First-principles data

formula, case, functional, remark, "log₁₀ of the uptake selectivity ratio, oxidized Ru over SiO2, at 150 °C", "log₁₀ of the uptake selectivity ratio, oxidized Ru over SiO2, at 250 °C", "log₁₀ of the uptake selectivity ratio, oxidized Ru over SiO2, at 350 °C"
"disordered RuO2 layer with 3.8 OH per nm² on Ru(0001), modelling ruthenium's native oxide, vs. non-crystalline SiO2 with 4.1 OH per nm²", "initial uptake of bis(cyclopentadienyl)ruthenium with no inhibitor, p_precursor = 10 Pa", transition-state theory on r2SCAN+rVV10 (no better than guessing on published processes), "this method missed its lab check on sticking probabilities; first steps on ideal surfaces, not a film's selectivity; one patch of a glass that a learned potential made; the slab has a lower form; this approach missed its lab check on selectivity", 8.8, 6.3, 4.7